Calculated properties

We ran HSE06 on nickel substituting for magnesium in MgO (charge 0, spin 1, about Oh symmetry, nucleus: Ni with 6 O at 2.11 Å, part of the defect and with the most spin) (remark: not checked against measurements) and found that its NQCC of ⁶¹Ni is 0.00 MHz. We ran HSE06 on Ni on Ge's site in rutile GeO2 (space group P42/mnm) (charge -2, spin 1, about D2h symmetry, nucleus: Ni with 6 O at 1.99 to 2.01 Å, part of the defect and with the most spin) (remark: not checked against measurements) and found that its NQCC of ⁶¹Ni is -1.35 MHz and its η is 0.57.